Computed values

* NiSi (Pnma), (001) surface, MnP-type structure, axes b < a < c, 16.7 Å slab, cut between atomic planes 0.93 Å apart, with Si outermost on both sides, reconstructed in a cell of 5.11 × 6.69 Å, for the Ni atom 0.64 Å below the outermost atom: DFT (r2SCAN) Bader charge -0.62 e, shortest nickel-silicon distance 2.213 Å
* PbTe (Fm-3m), (110) surface, 16.2 Å slab, with a stepped cut in a cell of 6.54 × 9.24 Å, for the Te atom 2.23 Å below the outermost atom: DFT (r2SCAN) Bader charge -0.74 e, shortest tellurium-lead distance 3.036 Å